{"formula": "V_O in amorphous In-Zn-O (In:Zn = 1:2 at. ratio)", "case": "mean value over the sites", "xc": "HISS", "remark": "a learned potential made the glass; not checked against measurements; only 12 of 28 sites gave a value; in r2SCAN it would probably ionise first at most sites; a larger cell would probably lower r2SCAN's barrier at most sites", "lowest single-hop barrier (charge 0, the vacancy moves) [eV]": 1.98}
{"formula": "Au cluster with 5 atoms on Ir(111)", "case": "most stable structure located, not reacted with the substrate", "xc": "r2SCAN+rVV10", "remark": "this method missed its lab check", "binding energy per atom against isolated adatoms (positive if bound) [eV]": 0.22, "energy per atom relative to the bulk metal [eV]": 0.15, "binding energy per atom against free atoms (positive if bound) [eV]": 3.67, "energy to split into adsorbed clusters of 3 and 2 atoms [eV]": 0.53}
{"formula": "one F-for-Si substitution 0.5 Å deep in tetragonal WSi2(112) with Si termination", "case": "optimized geometry has F off its nominal site", "xc": "rev-vdW-DF2", "remark": "this method missed its lab check on pure metals; a whole plane shifted sideways, so it may depend on the slab's size; metastable, as the impurity lies lower away from the site", "substitution energy (F taken from gaseous HF minus ½ H2, Si returned to solid Si) [eV]": -0.07, "segregation energy (from the like site 4.4 Å deep, negative if this site is favored) [eV]": -3.40}
{"formula": "wurtzite AlN (0001) slab model (space group P63mc, 10 cation layers, no substrate)", "case": "2×2 surface unit cell (33 Å²) with 3 each of OH⁻ and H⁺ adsorbed on the positive and negative sides, respectively", "xc": "r2SCAN+rVV10", "remark": "not checked against measurements", "spacing between cation layers 7 and 8 (counted from the polarization's positive face) [Å]": 2.495, "spacing between cation layers 8 and 9 (counted from the polarization's positive face) [Å]": 2.495, "spacing between cation layers 9 and 10 (counted from the polarization's positive face) [Å]": 2.499}
{"formula": "amorphous mixed oxide of indium, gallium and zinc in the atomic proportions 1:3:6", "case": "O atom (bonded to 1 Ga and 2 Zn; to 1 Ga and 3 Zn without the defect; 2.74 Å from the defect) at an O vacancy (charge +2; the missing O was bonded to 1 Ga and 3 Zn; nearest metals Zn at 2.0 Å, Zn at 2.5 Å, Zn at 2.7 Å, Ga at 2.8 Å and Ga at 3.1 Å)", "xc": "r²SCAN", "remark": "not checked against measurements; a learned potential made the glass; includes a lasting rearrangement of the glass; without the cell's charged background, about 0.2 eV higher per unit of positive charge; with the core hole its sign may differ", "initial-state O 1s binding-energy shift (relative to its element's mean in the defect-free film) [eV]": -0.31, "initial-state O 1s binding-energy shift (relative to the same atom without the defect) [eV]": -0.24}
{"formula": "gaseous SiI(NMe2)", "case": "name: (dimethylamido)iodosilicon", "xc": "ωB97M-V//ωB97X-D3(BJ)", "I 5p share of the orbital emptied by vertical ionization [%]": 40, "Si 3p share of the orbital emptied by vertical ionization [%]": 28, "Si 3s share of the orbital emptied by vertical ionization [%]": 25, "root-mean-square radius of the orbital emptied by vertical ionization [Å]": 2.1}
{"formula": "clean W(110)", "case": "C atom (in C5H5; bonded to H and 2 C, and to W of the surface; C-C 1.47 to 1.48 Å, C-surface W 2.37 Å; one of 2 alike) of the adsorbed product of the step RuCp2 → Ru(C5H5)* + C5H5*, θ = 0.88 nm⁻²", "xc": "r2SCAN on r2SCAN+rVV10 geometries", "remark": "the product may have lower forms", "Bader charge of C (ground state) [e]": -0.35, "Bader charge of C (with the core hole, counting its charge) [e]": -1.22, "adsorbate's gain of Bader electrons with the core hole (which overstates the charge transfer)": 0.88, "range of the initial-state C 1s shifts over the like atoms (highest less lowest) [eV]": 0.25}
{"formula": "gas-phase reaction BiH2Me → BiH + CH4", "xc": "transition-state theory on ωB97M-V//PBE0-D3(BJ)", "remark": "not checked against measurements; the products need a change of spin", "log10 of the high-pressure rate constant in s⁻¹ (200 °C)": -3.5, "log10 of the high-pressure rate constant in s⁻¹ (300 °C)": -0.5, "log10 of the high-pressure rate constant in s⁻¹ (400 °C)": 1.6}